r2SCAN+SOC gives a (10-10)-oriented surface of rhombohedral Bi1 Mg3 Y4 (R-3m, no. 166) (7.7 Å film) (remark: doubtful: it includes the strain energy of another functional's geometry) a surface energy γ of 1.02 J/m².
MS-PBEl gives neutral Vac_{B} (site 1 of 2) in trigonal As5 B2 Ga4 Sb1 (P3m1, no. 156) (36-atom cell, from the pure elements) (remark: doubtful: it includes the strain energy of another functional's geometry) a defect formation enthalpy ΔHf of 0.83 eV.
DFT-PBEsol gives Be_{Pd} (next to 2 Pd and 8 Ti) in tetragonal Pd5 Ti3 (P4/mmm, no. 123) (5% Be) a near-Fermi-level density of states (DOS, window half-width ≈ 0.4 eV) of 0.738 states/eV per atom.
DFT-r2SCAN gives Zn_{Mo} (site 2 of 2) in β-MgMoO4 (1 in 4) (remark: doubtful: the cell isn't fully relaxed) a total spin moment per cell of 4 μB and a maximum local spin moment of 1.094 μB.
DFT-HSE06 predicts that Mg_{Bi} in a sheet of Bi2 In2 Sb2 Te9 (1 in 4) has a computed widest DOS gap near the Fermi level EF of 0.631 eV and a computed HOMO-LUMO energy gap ΔEHL of 0.000 eV.
PBEsol+DMFT gives C_{O} in tetragonal La1 Ni1 O2 (P4/mmm, no. 123) (1 in 16) a largest persistent d-electron local moment in the paramagnet of 0.823 μB and a max. d-shell μ_inst of 1.103 μB.
optB88-vdW gives a (11-20)-oriented surface of trigonal Cu2 Ga2 Sc1 Y1 (P-3m1, no. 164) (8.5 Å film) a work function φ of 3.90 eV.
DFT (LDA) gives a sheet of Ca2MnBr6 a computed widest DOS gap near the Fermi level EF of 2.175 eV and a computed HOMO-LUMO energy gap ΔEHL of 2.175 eV.